First-principles data

AM05 predicts that LuScTi2O7 [C2] has an enthalpy of mixing ΔH_mix from the C2/m end members Lu2Ti2O7 and Sc2Ti2O7 of 2.501 meV/atom.